DFT results

## molybdenum adatom on the silicon-terminated (112) face of MoSi₂ in the C11b structure, surface reconstructed within the as-cleaved cell, lowest-energy structure found
RPBE + transition-state theory with r2SCAN vibrations results
remark: the same calculation in r2SCAN missed its lab check on pure metals' adatoms; a lower path may exist; may depend on the cell's size; uses lower magnetic states in which it wasn't relaxed; this form of the face wouldn't be stable in equilibrium; may not be converged with the cell's size
log10 of the surface mass-transport diffusivity δD in cm³/s at 100 °C (across [11-1], stoichiometric crystal): -55.2
log10 of the surface mass-transport diffusivity δD in cm³/s at 300 °C (across [11-1], stoichiometric crystal): -38.8
log10 of the surface mass-transport diffusivity δD in cm³/s at 400 °C (across [11-1], stoichiometric crystal): -34.2